First-principles data

compound; space group; system; functional; remark; result
Pbcn-phase Hf0.5Zr0.5O2 with Sc and Ta substituting 12.5% and 12.5% of the cations, respectively; -; zero pressure, one Hf12Zr12Sc4Ta4O64 SQS; LDA; not checked against measurements; energy relative to the polar Pca21 phase 111.8 meV per formula unit
SiH2Cl2* dissociation to SiH2Cl* + Cl* at the (111) surface of rhodium; -; -; harmonic transition-state theory on rev-vdW-DF2; "this method missed its lab check on barriers; it probably has a faster way to split; only an estimate, as no saddle converged; a reactant or product has no intact minimum"; log10 of the backward rate constant in s⁻¹ (300 °C, per site at unit coverages) -0.9
HfSi2; Cmcm; 0.2 at.% excess Hf; RPBE + dilute-defect thermodynamics; the same calculation in r2SCAN missed its lab check on diffusion in compounds; "effective activation energy at 300 °C of diffusion by the Si vacancy, formation plus migration (along b) 1.63 eV; effective activation energy at 300 °C of diffusion by the Hf antisite-vacancy pair, formation plus migration (along b) 3.38 eV; effective activation energy at 300 °C of diffusion by the Si interstitial, formation plus migration (along b) 5.11 eV"
monoclinic Ga2O3; -; iron at the gallium position, charge 0, spin 5/2, on the Ga site with 6 O at a mean 2.00 Å, about Cs symmetry, nucleus: Ga with 6 O at 1.94 to 2.07 Å, 3.05 Å from the atom with the most spin, mean of 2 alike; r²SCAN on HSE06 geometries; -; "quadrupole coupling eQVzz/h of ⁶⁹Ga 8.87 MHz; net spin on the atom (in its Voronoi cell) 0.003 electrons"
La-doped layered hexagonal AlN (4.17% of cation sites, layers held flat); -; zero pressure, one Al46La2N48 SQS; LDA; the same calculation in HSE06 missed its lab check; computed band gap (counting any defect levels) 2.97 eV
α-cristobalite SiO2(101) with 4.9 single Si-OH groups per nm²; -; "reaction O-AlMe(OiPr)* + H → O-AlMe* + iPrOH (ligand's removal by a hydrogen atom; following O-H* + AlMe2(OiPr) → O-AlMe(OiPr)* + CH4; the grafted Al is bonded to one O and one OH of the surface), 1.63 nm² simulation cell"; HSE06-D3(BJ)//r²SCAN+rVV10; not checked against measurements; "activation barrier (from the adsorbed state) 0.85 eV; transition-state energy (relative to the separated reactants) 0.84 eV; reverse barrier (from the adsorbed products) 0.53 eV; overall barrier (largest rise from any state to a later one, desorption included) 1.01 eV"
gaseous SnMe3(NC4H8); -; name: trimethyl(pyrrolidino)tin; ωB97X-D3(BJ); -; "shortest Sn-C distance (center to ligand) 2.127 Å; longest Sn-C distance (center to ligand) 2.138 Å; Sn-N distance 2.029 Å; smallest C-Sn-C angle 111 degrees; largest C-Sn-C angle 113 degrees; smallest C-Sn-N angle 106 degrees"
gaseous SiMe2(OiPr); -; name: isopropoxodimethylsilicon; ωB97M-V//ωB97X-D3(BJ); -; "Si 3p share of the extra electron's orbital in the relaxed anion 53 %; Si 3s share of the extra electron's orbital in the relaxed anion 21 %; H 1s share of the extra electron's orbital in the relaxed anion 7 %; C 2p share of the extra electron's orbital in the relaxed anion 6 %; O 2p share of the extra electron's orbital in the relaxed anion 6 %; share of the extra electron's orbital in the relaxed anion that lies outside the free atoms' occupied shells 5 %"
As dangling bond (backed by three Ga) near the interface of HfO2 on GaAs(110); -; 1.2 Å into the GaAs from interface 2, the lower (110) face of GaAs against HfO2, total charge +1, reaction: As-H + H in a bond of the channel → bare As + H2; HISS; "one path at one site in one model; the bonds that change differ from those named; the end was held apart, and is no minimum; the H2 is bound to the site; the products have a lower arrangement; a lower spin state wasn't relaxed; not checked against measurements"; reaction energy (final less initial state) 2.26 eV
gas-phase reaction Y(NCO)3 → Y(NCO)2 + NCO; -; -; a collision-limit estimate on ωB97M-V//PBE0-D3(BJ); not checked against measurements; "log10 of an upper bound on the high-pressure rate constant in s⁻¹ (200 °C) -38.1; log10 of an upper bound on the high-pressure rate constant in s⁻¹ (300 °C) -28.2; log10 of an upper bound on the high-pressure rate constant in s⁻¹ (400 °C) -21.2"
SiIN(C(CH3)(NCH(CH3)2))(CH(CH3)2)* → SiN(C(CH3)(NCH(CH3)2))(CH(CH3)2)* + I* on the Ni/Si-terminated NiSi(111) surface; -; -; RPBE//rev-vdW-DF2; "the surface itself rearranges; the saddle has no imaginary mode on a rigid slab; the top lies below the separated reactants or products"; activation barrier from the adsorbed reactant -0.26 eV
4H-SiC (P63mc) doped with 7.6×10²⁰ cm⁻³ Sn (1.56% of the C sublattice); -; neutral dopants periodically arranged on hexagonal sites (4 Si neighbors, symmetry 3m), undoped lattice constants from r2SCAN, SOC omitted; r²SCAN; "not checked against measurements; another form is close in energy, and other methods may prefer it"; "shift of the valence band edge on doping (aligned at the host's cores) -0.142 eV; spectral weight kept by the valence band edge 80 %; share of the valence band edge on Sn 1.7 %; shift of the conduction band edge on doping (aligned at the host's cores) -0.036 eV; spectral weight kept by the conduction band edge 93 %; share of the conduction band edge on Sn 2.4 %"